First-principles data

* Hf4ScN4 [I4/m], (001) face, 4.5 Å thick film: GGA-PBEsol work function 2.59 eV
* Ga2SSe2 [I4_1md]: HSE calculated largest gap near EF 2.837 eV, calculated highest occupied to lowest unoccupied eigenvalue gap 2.837 eV
* InIr2Ti [P4/mmm]: HSE calculated E_gap 0.00 eV
* SnTiSc2N [P4/mmm]: WC density of electronic states g(E) within roughly 0.4 eV on either side of the Fermi level 0.821 states/eV per atom
* AuNiBi2 [P-3m1], neutral Bi-on-Ni antisite, 36-atom cell, from the pure elements: HSE (remark: doubtful: it includes the strain energy of another functional's geometry) formation enthalpy 1.80 eV
* Al2Zn2Au5 [C2/m], (001) face, 20.7 Å thick film: r²SCAN mean nearest-neighbor separation 2.592 Å, film thickness measured between the outermost atomic centers 18.84 Å, minimum interatomic distance 2.510 Å
* SnCr2Te4 [I41/amd]: r²SCAN lattice parameter a 8.447 Å, lattice parameter c 11.95 Å
* Ga2FeZr6 [P-62m]: GAM formation energy -0.32 eV atom⁻¹